Calculated properties

| Formula | System | Functional | ¹³C isotropic hyperfine parameter a$_{iso}$ [MHz] | Axial component b of the carbon-13 hyperfine tensor (A∥ = a + 2b) [MHz] | Local spin population from Voronoi analysis [electrons] |
|---|---|---|---|---|---|
| zinc-blende carborundum | Cu substitutional on Si, 3C polytype, charge -2, spin 1/2, about C1 symmetry, nucleus: C with 3 Si at 1.81 to 1.84 Å and 1 Cu at 2.01 Å, 2.01 Å from the atom with the most spin | PBEsol on HSE06 geometries | 21.0 | 13.6 | 0.145 |
| α-aluminum(III) oxide | complex formed by a C substitutional on Al and a La substitutional on Al, charge +2, spin 1/2, about C1 symmetry, nucleus: C with 3 O at 1.28 to 1.30 Å, part of the defect, 2.64 Å from the atom with the most spin | HSE | 0.07 | 0.66 | -0.001 |